DFT results

Calculations on GdPt2 [Fd-3m] with PBEsol with Hubbard-I f levels yield a DFT+Hubbard-I bandgap, when zero or bounded by a 4f state of 0.0 eV.